Calculated properties

crystal, symmetry, case, method, remark, result, lab value
tetragonal Lu2Si3O3N4, P-42_1m, -, DFT-r2SCAN, -, formation energy per atom -2.28 eV atom⁻¹, -
RbGdO2, R-3m, -, r²SCAN+rVV10, -, modulus of rigidity 50 GPa; modulus of elasticity 126 GPa, -
triclinic ZnGa2TeSe3, P1, -, r²SCAN+rVV10, -, calculated bandgap 1.73 eV, -
orthorhombic Zr3O3N2, Cmcm, temperature: 1200, "PET-MAD, by classical dynamics", -, mean linear thermal expansion coefficient from 300 to 1200 K by molecular dynamics with a universal interatomic potential 6.5 ×10⁻⁶ K⁻¹, -
monoclinic Hg3SeS2, Cc, start: HSE06, GW (G0W0@HSE06), -, calculated bandgap 0.24 eV, -
orthorhombic BaCu6Si2, Cmcm, -, DFT-r2SCAN, -, magnetic moment per atom 0.00 Bohr magnetons per atom, -
monoclinic In2Se3, Cm, -, r²SCAN+rVV10, -, mass density 5.65 g/cc; decomposition energy (negative if stable) 29 meV per atom; E_coh per atom 3.32 eV atom⁻¹, In2Se3 (hexagonal): density = 5.8 g/cm³ (298 K); In2Se3 (phase not stated): cohesive energy = 3.05 eV per atom (heats of formation)
orthorhombic Li2MgO2, Ibca, (100) slab, DFT-r2SCAN, -, surface energy 1.45 J m⁻², -
rhombohedral CsHf2Zr2N5, R-3m, non-spin-polarized, r²SCAN+rVV10, -, mass density 8.90 g/cc; E_coh per atom 6.74 eV atom⁻¹; density of states at the Fermi energy 0.188 per eV per atom, -
orthorhombic Hf3AuGa, Pmn2_1, -, DFT-r2SCAN, -, modulus of rigidity 61 GPa; modulus of elasticity 159 GPa, -
VWO5, C2/m, -, r²SCAN+U+rVV10, -, mass density 5.88 g/cc; decomposition energy (negative if stable) 54 meV per atom, -
Fe8TiO14, R3, -, r²SCAN+U, -, "maximum atomic magnetic moment μ_max 3.95 μ_B; lowest energy among non-FM spin configurations, referenced to FM -225 meV per magnetic atom", -
rhombohedral Y2CI2, R-3m, interstitial hydrogen (H_i), "r²SCAN+rVV10, against HSE06's band edges", -, formation energy of H_i⁺ at the VBM -0.80 eV, -
tetragonal TaMoO4, I4_1md, -, DFT-HSE06, -, magnetic moment per atom 0.00 Bohr magnetons per atom, -
rhombohedral Sc4Zr3O12, R3, -, DFT-HSE06, -, formation energy per atom -3.56 eV atom⁻¹, -
hexagonal Ni3InN, P6_3/mmc, -, DFT-r2SCAN, the magnetic order is undecided, "maximum atomic magnetic moment μ_max 0.05 μ_B; saturation magnetic polarisation J_s 0.03 T; Fermi-level spin polarization magnitude 4 %; lowest energy among non-FM spin configurations, referenced to FM 0.0 meV per magnetic atom", -